DFT results

Calculations on Rb2AgHoF6 (I4/m) (on the lattice of Rb2NaHoF6) with CAM-B3LYP yield a maximum atom-resolved spin moment of 3.926 μB.